Computed values

## aqueous cleavage of the Si-O bond of Si(OSi(OH)3)2F-OSi(OH)3 (a cluster model of SiO2) by HF2⁻, 3 additional explicit water molecules, 1 M etchant, associative mechanism
ωB97M-V/SMD//B3LYP-D4 results
remark: this method missed its lab check
ΔE‡_elec(gas) contribution to ΔG‡ (25 °C): 81.2 kJ mol⁻¹
solvation contribution to the Gibbs free energy of activation (implicit solvent, 25 °C): -36.4 kJ mol⁻¹
ZPE part of the Gibbs barrier (25 °C): 0.7 kJ mol⁻¹
thermal enthalpy component of the free energy barrier at 25 °C: -4.8 kJ mol⁻¹
−TΔS contribution to ΔG‡ at 25 °C: 11.4 kJ mol⁻¹

## sinoite (Si₂ON₂), point defect Cu_{Si}
HSE06 results
remark: less sure for a partly filled d or f shell; the host's gap may be too narrow; this method missed its lab check
transition level ε(-2/-3) measured from the VBM: 5.62 eV
transition level ε(-2/-3) measured down from the CBM: 0.97 eV

## the reactant complex of the gas-phase insertion WCl5 + SiCl2 → W(SiCl3)Cl4, doublet
ωB97X-D3(BJ) results
W–Cl distance (bond broken in the reaction): 2.49 angstrom
Mayer bond order of the reaction's scissile W–Cl bond: 0.56
W–Si distance (bond formed in the reaction): 3.49 angstrom
W-Si MBO (bond formed on reaction): 0.00
Si–Cl distance (bond formed in the reaction): 2.34 angstrom
Si-Cl MBO (bond formed on reaction): 0.67

## Mo(110) (clean surface), ordered monolayer of the carboxylic acid C3H6O2 (R-COOH → RCOO* + ½ H2, R = ethyl), 1-molecule cell, 4.77 molecules/nm²
BEEF-vdW on rev-vdW-DF2 geometries results
remark: not checked against measurements
work function of the bare surface: 4.79 eV